Calculated properties

At the DFT-HSE06 level, NiPdF6 (11-20) (space group No. 148) (film thickness 12.3 Å) shows a mean distance to the nearest neighbour of 1.906 Å, a distance between the film's outermost nuclei of 13.21 Å and a shortest distance between two atoms of 1.843 Å.
According to DFT-HSE06, the (101) surface of CoNi4Cu (space group P4/mmm) (7.2 Å film) (remark: doubtful: it includes the strain energy of another functional's geometry) has a surface energy of 1.39 J/m².
At the DFT-r2SCAN level, Sc2Ga2GeO8 (space group C2/m) shows a lattice constant a of 11.44 Å, a lattice constant b of 3.006 Å and a lattice constant c of 9.906 Å.
At the DFT-PBEsol level, a substitutional Ge impurity at the As site (Ge(As)) (site 1 of 2) in Al2PAs (space group No. 21) (1/12 substitution) shows a calculated widest gap near the Fermi level of 1.096 eV and a calculated gap between filled and empty levels of 0.000 eV.
According to DFT-PBEsol, the (010) surface of Li3NbO4 (space group Pmn21) (11.2 Å film) has a calculated smallest direct gap of 5.190 eV.
According to DFT-PBEsol, neutral interstitial C (C(i)) in fluorite-type PuH2 (supercell size: 24 atoms) (remark: not the ground state) has a density of states within about 0.4 eV of the Fermi level of 1.640 states/eV per atom, a spin polarisation near the Fermi level of 90.12 %, a net spin moment of the cell of 41.24 μB and a largest spin moment on one atom of 4.137 μB.
At the DFT-r2SCAN level, Ni3PtCo2 (010) (space group No. 38) (film thickness 5.1 Å) shows a calculated band gap of 0.00 eV.
According to DFT (LDA), Mo3NbTi2 (010) (space group No. 38) (film thickness 6.5 Å) (remark: doubtful: it includes the strain energy of another functional's geometry) has a surface energy of 2.92 J/m².